Calculated properties

When the point defect C$_{P}$ in ordered LiZnAs$_{0.75}$P$_{0.25}$ (space group P-43m) (1 in 4) is calculated with GGA-PBE, the lattice constant a is 5.869 Å, the average nearest-neighbor distance at the 8-coordinate dopant site is 2.271 Å and the change in cell volume per atom is -2.406 %. When the point defect Sb$_{Hg}$ in ordered Cd$_{0.5}$Hg$_{0.5}$S$_{0.5}$Se$_{0.5}$ (space group R3m) (under -1.5% of biaxial strain in the (0001) plane (on the ordered crystal's own axes), 1 in 7) is calculated with GGA-PBE (remark: doubtful: it includes the strain energy of another functional's geometry), the substitution energy is 1.18 eV. When the point defect As$_{Si}$ (site 3 of 3) in ordered Ge$_{0.625}$Si$_{0.375}$ (space group P1) (1 in 12) is calculated with GGA-PBEsol, the substitution energy is 0.52 eV. We ran r²SCAN on the (110) surface of TiWRuCu (space group P4mm) (8.8 Å film) (remark: doubtful: it includes the strain energy of another functional's geometry) and found that its γ$_{surf}$ is 2.14 J m-2.